Simulation summary

## H-decorated V_O near the interface between amorphous SiO$_2$ and monolayer MoS$_2$, in the amorphous SiO$_2$, 1.8 Å away from interface 1
HSE06+D3(BJ) results
remark: one site in one model; one charge is only metastable; includes a wider rearrangement of the stack; this method missed its lab check
Fermi level at the 0/-1 charge-state crossover, relative to the monolayer MoS$_2$ VBM: 2.53 eV